Calculated properties

| Compound | Space group | System | Method | Remark | Result |
|---|---|---|---|---|---|
| C interstitial (C_i) near the interface, nitrided SiO2 on 4H-SiC polar faces | - | 0.6 Å into the amorphous SiO2 from interface 2, the C face, (000-1), of 4H-SiC against nitrided SiO2, bonded to 2 C at charge +2, bonded to 1 C + 3 Si at charge -2 | HISS | one site in one model; shallow levels aren't counted; includes a wider rearrangement of the stack; its rebonding leaves an atom further out short of a bond; the defect moves or rebonds away from this site | trap charge state in equilibrium with E_F at E_v of 4H-SiC 1 e; defect charge state with the Fermi level at the conduction band edge of 4H-SiC 0.00 e |
| amorphous Ga-Zn-O with Ga:Zn = 2:1 | - | Ga atom (bonded to 4 O at 1.84 to 1.87 Å), quenched structure 7, no defects | r2SCAN meta-GGA | such values missed their lab check; a learned potential made the glass | ⁷¹Ga C_Q -15.4 MHz; asymmetry parameter of the nuclear quadrupole interaction 0.73 |
| NH2- and NH-covered beta-phase Si3N4(0001) (6.0 and 6.0 per nm², respectively) | - | C atom (in a molecule with no bond to the surface; bonded to 3 H and N; one of 4 alike) of intact adsorbed W(NtBu)2(NMe2)2, at a coverage of 0.67/nm² | PBEsol ΔSCF on r2SCAN+rVV10 geometries | its lab check passed, but had no case like this | C 1s core ionization energy (relative to the vacuum level of the surface with no adsorbate, calibrated using one experimental peak) 289.88 eV |
| gas-phase protolytic ligand exchange between Co(CH2CHCH2)(CO)3 and (CH3)3CNH2 forming Co((CH3)3CNH)(CO)3 and CH3CHCH2 | - | - | PBE0-D3(BJ)//ωB97X-D3(BJ) | the same calculation in ωB97M-V missed its lab check on activation energies | activation enthalpy at 298 K relative to the separated reactants on the singlet surface 97.0 kJ mol⁻¹ |
| baddeleyite (ZrO2) | - | Al at the Zr position neighboring F at an interstitial site, charge -1, spin 1/2, about C1 symmetry, nucleus: F with 3 Zr at 2.15 to 2.64 Å and 3 O at 2.40 to 2.44 Å, part of the defect, 2.4 Å from the atom with the most spin | HSE06 hybrid DFT | this charge is never the stable one; in a test radical the isotropic part was over 25% off the all-electron value | a_iso(¹⁹F) -6.57 MHz; ¹⁹F dipolar hyperfine coupling T (A∥ = A_iso + 2T) -2.78 MHz |
| vacancy-compensated Tm-doped Hf0.5Zr0.5O2 in the antipolar Pbca structure, 12.5% Tm on cation sites, 3.12% V_O on O sites | - | no applied stress, one SQS realization with cell contents Hf14Zr14Tm4O62 | r2SCAN+rVV10 | - | effective CN of Tm 6.7; average bond distance of Tm to its bonded neighbors 2.265 Å; effective CN of Hf 6.6; average bond distance of Hf to its bonded neighbors 2.124 Å; effective CN of Zr 6.6; average bond distance of Zr to its bonded neighbors 2.142 Å |
| SiCl3OC(CH3)(CHC(CH3)(O)) adsorbed on Ni/Si-terminated NiSi(010) (axes b < a < c) | - | - | rev-vdW-DF2 | a lower, chelated state may have been missed | adsorption-induced change in zero-point energy -0.02 eV; net adsorbate charge (Bader partitioning of the electron density) -1.61 e; work-function difference between the surface with and without the adsorbate, one adsorbate per 1.73 nm² -0.69 eV; top harmonic vibrational frequency of the adsorbed species 3061 1/cm |
| amorphous Ga-Zn-O with Ga:Zn = 5:1 | - | O atom (bonded to 2 Ga and 1 Zn; 3.38 Å from the defect) at an O vacancy (charge +2; the missing O was bonded to 2 Ga and 1 Zn; nearest metals Ga at 1.6 Å, Ga at 2.4 Å, Zn at 2.8 Å, Ga at 3.4 Å and Ga at 3.6 Å) | LAK on r2SCAN geometries | such values missed their lab check; a learned potential made the glass | electric quadrupole coupling constant C_Q of the O-17 nucleus 4.24 MHz |
| gas-phase ion-pair formation e⁻ + Hf(SiH3)(NMe2)3 → Hf(SiH3)(NMe2)2⁺ + NMe2⁻ + e⁻ | - | - | r2SCAN-D4//ωB97X-D3(BJ) | not checked against measurements | 0 K thermochemical threshold energy 9.49 eV |
| gaseous Co(CO)(NO)(py) | - | name: carbonyl(nitrosyl)(pyridine)cobalt | binary-encounter-Bethe (BEB) theory on G0W0 levels//ωB97X-D3(BJ) | not checked against measurements; spin-contaminated | electron-impact TICS at 8 eV 0.186 Å²; electron-impact TICS at 10 eV 0.901 Å²; electron-impact TICS at 12 eV 1.81 Å²; electron-impact TICS at 15 eV 3.61 Å²; electron-impact TICS at 20 eV 7.94 Å²; electron-impact TICS at 30 eV 14.9 Å² |
| non-crystalline In–Ga–Zn oxide with [In]:[Ga]:[Zn] = 3:2:1 | - | O atom (bonded to 3 In and 1 Ga; 2.99 Å from the defect) (the lower in coupling of 2 such) at an O vacancy (charge 0; the missing O was bonded to 3 In and 1 Ga; nearest metals In at 1.9 Å, In at 2.1 Å, In at 2.4 Å, Ga at 2.4 Å and Ga at 3.7 Å) | r2SCAN meta-GGA | such values missed their lab check; a learned potential made the glass; it may ionize in a larger cell | electric quadrupole coupling constant C_Q of the O-17 nucleus -2.08 MHz; asymmetry parameter of the nuclear quadrupole interaction 0.78 |
| cubic Y2O3 | Ia-3 | Al at the Y position neighboring a vacancy on the O sublattice, charge -1, spin 1/2, on the Y site with 6 O at a mean 2.28 Å, about C1 symmetry, nucleus: Al with 2 O at 1.80 to 1.81 Å, part of the defect, 3.31 Å from the atom with the most spin | r2SCAN on HSE06 geometries | the isotropic part lacks core polarization | isotropic hyperfine parameter a for ²⁷Al -129 MHz; b(²⁷Al) = (A_∥ − A_iso)/2 17.6 MHz |
| H diffusion away from the bulk at the Al-terminated Al3Ti(110) surface | - | hydrogen at 1.4 atoms per nm², moving from its lowest energy minimum at depths of 2.15 to 5 Å to its lowest at depths up to 2.15 Å | RPBE on rescaled rev-vdW-DF2 geometries | not checked against measurements | overall activation barrier E_a (not ZPE-corrected) 0.21 eV |
| ordered Hf0.5Zr0.5O2 | Pc | F at the O position neighboring Ga at the Hf position, polar orthorhombic phase, Hf and Zr in alternate (001) planes, charge +1, spin 1/2, on the O site with 2 Hf and 1 Zr at a mean 2.11 Å, about C1 symmetry, nucleus: Ga with 5 O at 1.89 to 2.05 Å, part of the defect, 2.02 Å from the atom with the most spin | PBEsol on HSE06 geometries | a lower, rearranged state exists; the isotropic part lacks core polarization | ⁶⁹Ga isotropic hyperfine coupling -74.4 MHz; Ga-69 dipolar hyperfine constant A_dip (A∥ = A_iso + 2A_dip) -0.84 MHz |
| reaction AlH3(N(CH3)3)* → AlH2(N(CH3)3)* + H* on Al-terminated Al3Ta(110) precovered with 7.2 Cl per nm² | - | surface cell area 1.4 nm² | rev-vdW-DF2 | this method missed its lab check on clean surfaces' barriers; the surface itself rearranges; an adsorbed state may be short-lived; the layer has a lower arrangement that the search missed; may include a further rebuilding of the surface | transition-state energy relative to the adsorbed reactant 0.08 eV |
| a single W adatom on Ta(110) under 3% of biaxial tension | - | - | r2SCAN+rVV10 | not checked against measurements; the program warned about an electronic state | ΔE_hop, easy direction 0.939 eV |
| F at a subsurface interstitial site of the C54-phase TiSi2(131) surface terminated by both Si and Ti | - | axes a < b < c, the most weakly bound atom of an adsorbed layer of 5.4 F atoms/nm² (4 per cell), with the others left on the surface, most stable site up to 2.15 Å deep | BEEF-vdW on rescaled rev-vdW-DF2 geometries | the same calculation in rev-vdW-DF2 missed its lab check on pure metals | relative energy vs. surface F 2.58 eV |
| monoclinic HfO2 | P21/c | N on O's site next to Sc on Hf's site, charge -1, spin 1/2, on the O site with 4 Hf at a mean 2.20 Å, about C1 symmetry, nucleus: Hf with 6 O at 2.08 to 2.24 Å and 1 N at 2.19 Å, 2.19 Å from the atom with the most spin | HSE06 hybrid DFT | this charge is never the stable one; the isotropic part lacks core polarization | ¹⁷⁷Hf A-tensor eigenvalue of smallest magnitude -17.5 MHz; intermediate-magnitude principal value of the ¹⁷⁷Hf hyperfine tensor -18.1 MHz; hafnium-177 hyperfine interaction tensor eigenvalue farthest from zero -20.4 MHz |
| diamond (C) | - | substitutional W atom, total magnetic moment 1 μB for q = -1 and 0 μB for q = -2, metastable configuration at q = -1 | HSE06 hybrid DFT | from an extrapolated curve; such barriers missed their lab check, and real ones can be far lower | classical electron capture barrier at charge -1 from the configuration coordinate diagram 1.63 eV |
| LaCl3 surface with (10-10) orientation | - | reaction La* + 3 Cl* + 2 SMe2(g) → La vacancy + LaCl3(SMe2)2(g) at a top La atom (originally bonded to 8 Cl), 1.96 nm² surface cell | RPBE//r2SCAN+rVV10 | not checked against measurements | ΔE_rxn per atom removed (overall reaction) 0.98 eV |
| bare (10-10) facet of AlN | - | band of the symmetric N-C stretch of CH3 bonded to N (the higher in wavenumber of 2 such; 3 modes per cell) at the reacting site after the step Hf(NMe2)4 → Hf(NMe2)3* + NMe2*, cell area 0.9 nm² | DFT (PBEsol) | the product may have lower forms | mean internuclear distance r of the bonds taking part in the stretch 1.452 Å |
| 4H-SiC | P63mc | Be at the Si position neighboring O at an interstitial site, 4H polytype, charge -2, on the Si site with 4 C at 1.89 to 1.90 Å, atom: O with 1 C at 1.43 Å, 1 Be at 1.53 Å and 1 Si at 1.82 Å, part of the defect | HSE06 ΔSCF on r2SCAN geometries | such values missed their lab check | ΔE_B(O 1s) relative to O_C (q = +2) -4.07 eV |
| triclinic ordered GeSe0.75S0.25 | P-1 | Bi at the Se position, ordered compound, not a random alloy, Wyckoff site 2i, 3 × Ge at d_avg = 2.57 Å | HSE06 hybrid DFT | a charge may not be stable; not checked against measurements | highest stable charge state 1 e; lowest stable charge state -1 e |
| short-circuited TaC(111)/wz-Al0.75Y0.25N(0001)/TaC(111) heterostructure with each electrode terminated by its C plane | - | 8 cation layers, ordered alloy whose minority cations form zigzag chains, rocksalt TaC pseudomorphic to the film, single ferroelectric domain, abrupt junctions | LDA on r2SCAN+rVV10 geometries | not checked against measurements; the electrode is strained by up to 6.2% | E_z in the film (+z along the out-of-plane polarization) 4.5 MV/cm |